First-principles data

When a Ga atom (bonded to 5 O; 3.55 Å from the defect) at an O vacancy holding one H (charge +1; as H on metal; the missing O was bonded to 1 In, 1 Ga and 2 Zn; nearest metals Ga at 2.0 Å, Zn at 2.2 Å, Zn at 2.4 Å, In at 3.0 Å and Ga at 3.1 Å) in non-crystalline InGaZnO<sub>4</sub> is calculated with LAK on r²SCAN geometries (remark: such values missed their lab check; a learned potential made the glass), the quadrupole coupling C_Q of ⁷¹Ga is -25.8 MHz.
We ran optB88-vdW//rev-vdW-DF2 on the reaction CH3CH2CH2CH2* → CH3CH2CHCH2* + H* on Ir(111) (remark: not checked against measurements) and found that its reaction energy (each species adsorbed separately) is -0.20 eV.
We ran rev-vdW-DF2 on the reaction CH2CH* → C2H2* + H* on Ni/Si-terminated NiSi(111) (remark: not checked against measurements) and found that its reaction energy (each species adsorbed separately) is 0.23 eV.
We ran r²SCAN on the Ir<sub>Hf</sub> defect in monoclinic hafnium(IV) oxide (net magnetization 0 μB (q = -1), 1 μB (q = -2)) (remark: a lower electronic state was found; one charge is never the lowest (negative U); the carrier changes its orbital on the way; one vibration describes it poorly; the host also self-traps holes; from an extrapolated curve; such barriers missed their lab check, and real ones can be far lower) and found that its classical capture barrier from the configuration-coordinate curves (hole capture at charge -2) is 0.13 eV and its Marcus capture barrier (hole capture at charge -2) is 0.23 eV.
We ran r²SCAN on HSE06 geometries on the N<sub>O</sub> defect in monoclinic gallium sesquioxide (charge 0, spin 1/2, on the O site with 3 Ga at a mean 1.87 Å, about Cs symmetry, nucleus: Ga with 6 O at 1.94 to 2.09 Å, 3.47 Å from the atom with the most spin) and found that its quadrupole coupling eQVzz/h of ⁶⁹Ga is 9.93 MHz and its net spin on the atom (in its Voronoi cell) is -0.001 electrons.
We ran a mean-field microkinetic model on RPBE//rev-vdW-DF2 (worse than guessing on published processes) on thermally driven molybdenum ALD on (110)-oriented Mo with (η5-C5H5)2MoH2, O<sub>2</sub> and CH<sub>3</sub>OH pulsed in that order (doses: 10 Pa for 2 s then 100 Pa for 10 s then 100 Pa for 10 s, with 5 s purges) (remark: this model missed its lab check; the model has no sink for the precursor's carbon, so any that stays limits growth; saturation is unsure, as dense layers rebuild the surface; self-limited growth) and found that its net Mo growth per cycle (200 °C) is 1.2 atoms/nm², its net Mo growth per cycle (300 °C) is 0.97 atoms/nm² and its net Mo growth per cycle (400 °C) is 0.96 atoms/nm².
When solid Cr(C6H6)2 (molecular crystal, space group Pa-3, 4 formula units per primitive cell) is calculated with rev-vdW-DF2 (remark: this method missed its lab check on differences between like compounds; this functional's sublimation energies depend on the pseudopotentials), the static sublimation energy (no vibrations) is 94.2 kJ/mol, the sublimation enthalpy at 298 K is 89.3 kJ/mol, the energy to separate the crystal into unrelaxed molecules is 94.9 kJ/mol and the energy change of a free molecule on relaxing from its shape in the crystal is -0.8 kJ/mol.
We ran a collision-limit estimate on r²SCAN-D4//PBE0-D3(BJ) on the gas-phase reaction MnCp(C2H4)(CO)2 → MnCp(CO)2 + C2H4 (remark: not checked against measurements; a ground state's spin is unsure) and found that its log10 of an upper bound on the high-pressure rate constant in s⁻¹ (200 °C) is 4.0, its log10 of an upper bound on the high-pressure rate constant in s⁻¹ (300 °C) is 6.8 and its log10 of an upper bound on the high-pressure rate constant in s⁻¹ (400 °C) is 8.7.
When the gas-phase reaction WHF<sub>3</sub>⁻ → WF<sub>3</sub> + H⁻ is calculated with ωB97M-V//ωB97X-D3(BJ) (remark: not checked against measurements; a ground state's spin is unsure), the dissociation energy at 0 K is 3.62 eV.
When CH2NH2 adsorbed on Si-terminated C49-TiSi2(021) (axes a < c < b) is calculated with optB88-vdW//rev-vdW-DF2 (remark: the same calculation in rev-vdW-DF2 missed its lab check), the formation energy (against CH4(g), NH3(g) and H2(g)) is 0.00 eV.
When thermal ALD of MoSi<sub>2</sub> on the Si-terminated (112) face of MoSi<sub>2</sub> in its tetragonal structure (MoCl<sub>4</sub> pulse then Si<sub>2</sub>H<sub>6</sub> pulse) (doses: 10 Pa for 2 s then 100 Pa for 10 s, with 5 s purges) is calculated with a mean-field microkinetic model on r²SCAN+rVV10//rev-vdW-DF2 (worse than guessing on published processes) (remark: this model missed its lab check; some by-products' volatility is assumed; saturation is unsure, as dense layers rebuild the surface; a dose's limit may be the assumed depth at some temperatures), the lowest temperature of the ALD window (scanned from 50 to 400 °C) is 350 °C and the highest temperature of the ALD window (scanned from 50 to 400 °C) is 400 °C.
When Co on C's site in TaC (space group Fm-3m) (rich limits set by the pure elements or spontaneous vacancies, ignoring other compounds) is calculated with r²SCAN (remark: not checked against measurements), the solution energy (Ta-rich, Co from bulk Co) is 2.57 eV and the solution energy (C-rich, Co from bulk Co) is 3.20 eV.
We ran ωB97M-V//ωB97X-D3(BJ) on the WCl<sub>4</sub>(NH<sub>2</sub>)⁻ + Cl dissociation channel of electron attachment to an isolated WCl<sub>5</sub>(NH<sub>2</sub>) molecule (remark: not checked against measurements; far from the other functionals) and found that its thermochemical threshold energy at 0 K is -1.43 eV.
We ran detailed balance with unit sticking on r²SCAN+rVV10//rev-vdW-DF2 on adsorbed AlCp(CH<sub>3</sub>CH(CH<sub>2</sub>)CH<sub>3</sub>)2 on the Al–Co-terminated (110) surface of CoAl (remark: the same calculation in rev-vdW-DF2 missed its lab check on binding energies; the slab's lower magnetic state isn't used) and found that its log10 of the desorption rate constant in s⁻¹ (200 °C) is -17.0, its log10 of the desorption rate constant in s⁻¹ (300 °C) is -10.4 and its log10 of the desorption rate constant in s⁻¹ (400 °C) is -5.8.
When vacancy-mediated Mn diffusion in titanium(IV) carbide (space group No. 225) (replacing carbon, with a carbon-site vacancy as its partner) is calculated with r²SCAN, the magnetic moment of Mn (in the lowest state) is 2.47 μB, the relaxation volume (in the lowest state) is 12.0 Å³, the shortest Mn-Ti distance (in the lowest state) is 2.14 Å and the shortest Mn-C distance (in the lowest state) is 2.26 Å.
When the reaction RuO2* → RuO* + O* on Ru(0001) precovered with 5.9 N per nm² (1.02 nm² cell) is calculated with RPBE//rev-vdW-DF2 (remark: this method puts whole depositions too far uphill), the reaction energy (each species adsorbed separately) is -0.38 eV.
We ran PBE0-D3(BJ)//ωB97X-D3(BJ) on the gas-phase dissociative electron attachment e⁻ + c-C4H2F6 → C4H2F5⁻ (SMILES F[C]1CC(F)(F)C1(F)F) + F (parent molecule: 1,1,2,2,3,3-hexafluorocyclobutane) (remark: not checked against measurements) and found that its thermochemical threshold energy at 0 K is 3.29 eV.
When the Sb<sub>Al</sub> defect in sapphire (aluminum(III) oxide) (net magnetization 1 μB (q = -1), 0 μB (q = -2)) is calculated with HISS (remark: such barriers missed their lab check, and real ones can be far lower), the classical capture barrier from the configuration-coordinate curves (electron capture at charge -1) is 0.01 eV and the Marcus capture barrier (electron capture at charge -1) is 0.01 eV.
We ran LAK on r²SCAN geometries on an O atom (neighbours Zn at 2.02 Å (which has 3 O), Zn at 2.03 Å (5 O), In at 2.06 Å (5 O), In at 2.15 Å (5 O); 2.67 Å from the defect) at an O vacancy (charge 0; the missing O was bonded to 3 In and 1 Zn; nearest metals Zn at 1.8 Å, In at 2.0 Å, In at 2.5 Å, In at 2.7 Å and Zn at 2.8 Å) in amorphous indium zinc oxide with an atomic In:Zn ratio of 1:1 (remark: such values missed their lab check; a learned potential made the glass) and found that its quadrupole coupling C_Q of ¹⁷O is -2.46 MHz and its field-gradient asymmetry η is 0.80.
When the initial uptake of HfCl4 after the inhibitor trimethoxy(propyl)silane (100 Pa; a full layer wherever it stays) on bare Ru(0001) versus amorphous HfO2 with 6.7 OH per nm² (precursor at 10 Pa) is calculated with transition-state theory on optB88-vdW//r²SCAN+rVV10 (no better than guessing on published processes) (remark: r2SCAN+rVV10 missed its lab check on sticking probabilities; first steps on ideal surfaces, not a film's selectivity; one patch of a glass that a learned potential made; the limits are for a further step that takes 1 s or no time; this approach missed its lab check on selectivity; uptake on Ru(0001) is rough), the lower limit of log10 of the uptake rate on Ru(0001) over that on HfO2 (150 °C) is -4.0 and the upper limit of log10 of the uptake rate on Ru(0001) over that on HfO2 (150 °C) is 0.1.
We ran r²SCAN on Li migration by the interstitial mechanism in wurtzite GaN (space group P63mc) (path: the lowest for long-range travel along one line, charge +1) (remark: not checked against measurements) and found that its migration barrier is 1.16 eV, its migration volume (positive if pressure raises the barrier) is 1.5 Å³, its slope of the migration barrier with tensile biaxial strain in the (001) plane is -91 meV/% and its slope of the migration barrier with tensile strain under uniaxial stress along [100] is -31 meV/%.
We ran r²SCAN+rVV10 on (111)-oriented copper with a clean surface (0.66 nm² surface cell) and found that its work function is 4.95 eV.
When cyclo[CH<sub>2</sub>CH<sub>2</sub>CH<sub>2</sub>CH<sub>2</sub>CH<sub>2</sub>]/NiSi<sub>2</sub>(111) adsorption system (Si-terminated surface) is calculated with rev-vdW-DF2, the longest C-C bond length within the adsorbate is 1.55 Å.
We ran r²SCAN on vacancy-mediated Fe diffusion in titanium trialuminide (space group No. 139) (replacing aluminum, with an aluminum-site vacancy as its partner) (remark: not checked against measurements; an upper bound; activation energies built on it missed their lab check) and found that its migration barrier (within the (001) plane) is 0.99 eV, its upper bound on the migration barrier (in all three dimensions) is 1.30 eV and its top of the highest hop in which the guest moves (above the lowest guest-vacancy pair) is 0.97 eV.